First-principles data

1. Cu2CoSiO5 (C2/m): r2SCAN+U (remark: without scattering by spins) lattice thermal conductivity along a at 300 K by the Boltzmann equation in r2SCAN+U 3.68 W/(m K), lattice thermal conductivity along b at 300 K by the Boltzmann equation in r2SCAN+U 3.22 W/(m K), lattice thermal conductivity along c at 300 K by the Boltzmann equation in r2SCAN+U 5.35 W/(m K), lattice thermal conductivity in its best direction at 300 K by the Boltzmann equation in r2SCAN+U 5.49 W/(m K), mean lattice thermal conductivity with one isotope of each element at 300 K by the Boltzmann equation in r2SCAN+U 3.70 W/(m K)
2. Fe$_2$O$_5$Sr$_3$ (Immm): r2SCAN+U (remark: without scattering by spins) lattice thermal conductivity along a at 300 K by the Boltzmann equation in r2SCAN+U 4.51 W/(m K), lattice thermal conductivity along b at 300 K by the Boltzmann equation in r2SCAN+U 6.87 W/(m K), lattice thermal conductivity along c at 300 K by the Boltzmann equation in r2SCAN+U 5.17 W/(m K), lattice thermal conductivity in its best direction at 300 K by the Boltzmann equation in r2SCAN+U 6.87 W/(m K), mean lattice thermal conductivity with one isotope of each element at 300 K by the Boltzmann equation in r2SCAN+U 5.53 W/(m K)
3. double perovskite Ca$_2$NiO$_6$W: r2SCAN+U (remark: without scattering by spins) lattice thermal conductivity along a at 300 K by the Boltzmann equation in r2SCAN+U 5.07 W/(m K), lattice thermal conductivity along b at 300 K by the Boltzmann equation in r2SCAN+U 4.68 W/(m K), lattice thermal conductivity along c at 300 K by the Boltzmann equation in r2SCAN+U 5.23 W/(m K), lattice thermal conductivity in its best direction at 300 K by the Boltzmann equation in r2SCAN+U 5.61 W/(m K), mean lattice thermal conductivity with one isotope of each element at 300 K by the Boltzmann equation in r2SCAN+U 5.13 W/(m K)
4. MnGa$_2$O$_4$ (manganese gallate) (Imma): r2SCAN+U (remark: without scattering by spins) lattice thermal conductivity along a at 300 K by the Boltzmann equation in r2SCAN+U 15.97 W/(m K), lattice thermal conductivity along b at 300 K by the Boltzmann equation in r2SCAN+U 16.57 W/(m K), lattice thermal conductivity along c at 300 K by the Boltzmann equation in r2SCAN+U 17.32 W/(m K), lattice thermal conductivity in its best direction at 300 K by the Boltzmann equation in r2SCAN+U 17.32 W/(m K), mean lattice thermal conductivity with one isotope of each element at 300 K by the Boltzmann equation in r2SCAN+U 16.70 W/(m K)
5. CrIn$_3$O$_6$ (R$\bar{3}$): r2SCAN+U (remark: without scattering by spins) lattice thermal conductivity along a at 300 K by the Boltzmann equation in r2SCAN+U 14.61 W/(m K), lattice thermal conductivity along b at 300 K by the Boltzmann equation in r2SCAN+U 14.61 W/(m K), lattice thermal conductivity along c at 300 K by the Boltzmann equation in r2SCAN+U 12.36 W/(m K), lattice thermal conductivity in its best direction at 300 K by the Boltzmann equation in r2SCAN+U 14.61 W/(m K), mean lattice thermal conductivity with one isotope of each element at 300 K by the Boltzmann equation in r2SCAN+U 13.87 W/(m K)
6. Mg$_8$Mn$_3$O$_{11}$ (R$\bar{3}$m): r2SCAN+U (remark: without scattering by spins) lattice thermal conductivity along a at 300 K by the Boltzmann equation in r2SCAN+U 14.12 W/(m K), lattice thermal conductivity along b at 300 K by the Boltzmann equation in r2SCAN+U 14.12 W/(m K), lattice thermal conductivity along c at 300 K by the Boltzmann equation in r2SCAN+U 8.77 W/(m K), lattice thermal conductivity in its best direction at 300 K by the Boltzmann equation in r2SCAN+U 14.12 W/(m K), mean lattice thermal conductivity with one isotope of each element at 300 K by the Boltzmann equation in r2SCAN+U 12.82 W/(m K)
7. popovite (As$_2$Cu$_5$O$_{10}$): r2SCAN+U (remark: without scattering by spins) lattice thermal conductivity along a at 300 K by the Boltzmann equation in r2SCAN+U 3.56 W/(m K), lattice thermal conductivity along b at 300 K by the Boltzmann equation in r2SCAN+U 2.79 W/(m K), lattice thermal conductivity along c at 300 K by the Boltzmann equation in r2SCAN+U 2.60 W/(m K), lattice thermal conductivity in its best direction at 300 K by the Boltzmann equation in r2SCAN+U 4.13 W/(m K), mean lattice thermal conductivity with one isotope of each element at 300 K by the Boltzmann equation in r2SCAN+U 2.85 W/(m K)
8. PdCrSbO6 (P42nm): r2SCAN+U (remark: without scattering by spins) lattice thermal conductivity along a at 300 K by the Boltzmann equation in r2SCAN+U 25.15 W/(m K), lattice thermal conductivity along b at 300 K by the Boltzmann equation in r2SCAN+U 25.15 W/(m K), lattice thermal conductivity along c at 300 K by the Boltzmann equation in r2SCAN+U 36.88 W/(m K), lattice thermal conductivity in its best direction at 300 K by the Boltzmann equation in r2SCAN+U 36.88 W/(m K), mean lattice thermal conductivity with one isotope of each element at 300 K by the Boltzmann equation in r2SCAN+U 29.66 W/(m K)